{"compound": "fluorinated bixbyite In2O3(111), with 3.4 bridging F per nm²", "system": "recoil ejection of F from the surface, kick 50° from the outward normal at a random open azimuth to the F atom, which has 2 F-In bonds to the surface and is outermost, 1.78 nm² cell at 0 K, one trajectory after a recoil of 9.617 eV", "method": "r²SCAN molecular dynamics", "height gained by the fluorine atom after 8.27 fs [Å]": 0.52, "height gained by the fluorine atom after 16.97 fs [Å]": 1.01, "height gained by the fluorine atom after 28.74 fs [Å]": 1.54, "height gained by the fluorine atom after 41.97 fs [Å]": 2.02, "height gained by the fluorine atom after 58.73 fs [Å]": 2.54}
{"compound": "Mo(110), with half a layer of O in threefold hollows (2×1), then modified (added F: 3.6 per nm²)", "system": "recoil ejection of F from the surface, outermost F atom with 3 F-Mo bonds to the surface, 5.296 eV recoil along the outward surface normal, 1.12 nm² cell, 0 K, single trajectory", "method": "r²SCAN molecular dynamics", "height gained by the fluorine atom after 7.57 fs [Å]": 0.54, "height gained by the fluorine atom after 16.35 fs [Å]": 1.07, "height gained by the fluorine atom after 25.29 fs [Å]": 1.51, "height gained by the fluorine atom after 38.72 fs [Å]": 2.04, "height gained by the fluorine atom after 54.82 fs [Å]": 2.57}
{"compound": "initially clean Al(110) with 4.4 F atoms added per nm²", "system": "recoil ejection of F from the surface, outermost F coordinated to 1 Al of the surface, one run after a 8.506 eV kick straight out along the normal, lateral cell area 0.90 nm², 0 K", "method": "r²SCAN molecular dynamics", "height gained by the fluorine atom after 6.01 fs [Å]": 0.54, "height gained by the fluorine atom after 13.02 fs [Å]": 1.06, "height gained by the fluorine atom after 20.02 fs [Å]": 1.50, "height gained by the fluorine atom after 30.24 fs [Å]": 2.02, "height gained by the fluorine atom after 42.34 fs [Å]": 2.53, "height gained by the fluorine atom after 55.81 fs [Å]": 3.03}